Simulation summary

compound	system	theory	remark	vertical transition level relative to the a-InGa3Zn2O8 valence band maximum, q = +2 → +1 [eV]	structural relaxation energy after vertical charging, q = +2 to q = +1 [eV]	mass-weighted displacement ΔQ between charge states +2 and +1 [amu^½ Å]
interstitial-type O defect near the boundary of non-crystalline Al2O3 on non-crystalline InGa3Zn2O8	amorphous InGa3Zn2O8 layer, 0.2 Å away from interface 1, bonded to 1 oxygen when the charge is +2, and to 2 gallium and 2 zinc when it is -2	HSE06	one site in one model; includes a wider rearrangement of the stack; this method missed its lab check; includes rebonding	3.19	2.03	16.6